Simulation summary

A film with its surfaces parallel to the (11-20) planes of AuPt2Fe (~8 Å thick, outermost Au replaced by Cu) was studied in DFT (PBEsol), where its magnetic moment equals 0.94 μB/atom.

Cl substituting for Se (site 2 of 7) in GeGa4Se7 (space group Pc) (1 out of 28) was studied in r2SCAN+D3(BJ) (remark: doubtful: it includes the strain energy of another functional's geometry), where its substitutional energy equals 1.11 eV.

Sr3BaSb2O(100) (space group I4mm) (12.4 Å thick layer) was studied in SevenNet-l3i5 (machine-learned potential), where its surface energy equals 0.47 J/m².

Mn substituting for Li (site 2 of 2) in antifluorite CoLi6O4 (8.33% Mn-doped) was studied in TASK, where its total spin moment per cell equals 10 μ_B and its largest single-site spin moment (m_max) equals 4.252 μ_B.

Within r2SCAN+D3(BJ)-ATM, CdSrBaAs2 (space group Cmc2_1) is found to have a me* of 0.16 m_e.

ordered Sn0.25Ge0.75(010) (space group Imm2) (6.8 Å thick hydrogen-passivated film) was studied in r2SCAN meta-GGA, where its electron affinity (EA) equals 4.25 eV.

Within SG4, AlInBi4Se8 (space group P2/m) is found to have a V/N of 25.5 Å³ per atom.

A neutral vacant Te site in Bi2In5Te (space group Fmm2) (32-atom supercell) was studied in r2SCAN meta-GGA, where its average DOS within approximately ±0.4 eV of the Fermi level equals 0.456 states/eV per atom.

Within HSE06 hybrid DFT, ordered Cd0.125Hg0.875S0.375Te0.625 (space group P1) is found to have a calculated occupied-unoccupied gap of 0.000 eV.

Au substituting for Pt in SnPt3Ca2 (space group R-3m) (1 out of 12) was studied in r2SCAN meta-GGA, where its cell parameter a equals 5.671 Å, its unit-cell edge length c equals 12.99 Å, its average nearest-neighbor distance at the 12-coordinate dopant site equals 3.039 Å and its atomic volume change ΔΩ/Ω0 equals 0.807 %.

Within r2SCAN meta-GGA, CoCr15 (space group Pm-3m) (remark: doubtful) is found to have an average DOS within approximately ±0.4 eV of the Fermi level of 0.348 states/eV per atom, a DOS spin polarization near EF of 62.98 % and a largest single-site spin moment (m_max) of 2.622 μ_B.

Pt substituting for Cu (site 2 of 2) in kesterite ZnCu2GeTe4 (1 out of 8) was studied in HSE06 hybrid DFT (remark: doubtful: it includes the strain energy of another functional's geometry), where its substitutional energy equals 0.78 eV.

Al substituting for Pd (next to 4 Co, 5 Ni and 3 Pd) in Ni3Pd3Co2 (space group Cm) (1 out of 9) was studied in PET-OMat-S (machine-learned potential), where its substitutional energy equals -1.67 eV.

Within HSE06+D3(BJ), ordered W0.5Mo0.5S1.5Se0.5 (space group C2/m) is found to have a me* of 0.53 m_e.

ordered Ba0.5Sr1.5Zn4AlSn3 (space group Fmm2) was studied in DFT (PBEsol), where its enthalpy of mixing ΔH_mix from the P-4m2 end members Ba2Zn4AlSn3 and Sr2Zn4AlSn3 equals 1.867 meV atom⁻¹.

Ni8CoFe2Mn (space group P4/mmm) was studied in r2SCAN meta-GGA, where its average DOS within approximately ±0.4 eV of the Fermi level equals 0.564 states/eV per atom, its DOS spin polarization near EF equals -46.38 % and its largest single-site spin moment (m_max) equals 3.546 μ_B.

CuV9 (space group Cmmm) was studied in DFT (PBEsol), where its V/N equals 12.8 Å³ per atom.

Within HISS, Tl13Na3K8 (space group R-3m) is found to have an average DOS within approximately ±0.4 eV of the Fermi level of 0.366 states/eV per atom.

Within PBEsol+DMFT, Co2RuMgC (space group P4/mmm) is found to have a largest paramagnetic-state d-shell local moment at long times of 0.555 μ_B and a max. instantaneous d moment of 1.489 μ_B.

Mn substituting for Fe in FeIrO4 (space group I41md) (1 in 4) was studied in r2SCAN+rVV10 (remark: doubtful: the cells may be in different spin or electronic states, so their differences needn't come from the stated change), where its substitutional energy equals -1.86 eV.

The (110) surface of NpTe (space group Fm-3m) (8.6 Å film) was studied in r2SCAN meta-GGA, where its WF equals 3.09 eV.

Within DFT (PBEsol), Cr substituting for W in Al5W (space group P6_322) (1 out of 6) is found to have a substitutional energy of 0.44 eV.

Within PET-OMat-S (machine-learned potential), a neutral vacant Hf site (8-fold site) in In3Hf5 (space group P6_3/mcm) (supercell of 32 atoms, under indium-rich conditions) is found to have a ΔEf of 1.43 eV.

Al substituting for Cd in ordered Cd0.5Zn0.5S0.25Se0.75 (space group Amm2) (1 out of 8) was studied in r2SCAN+rVV10, where its substitutional energy equals 0.52 eV.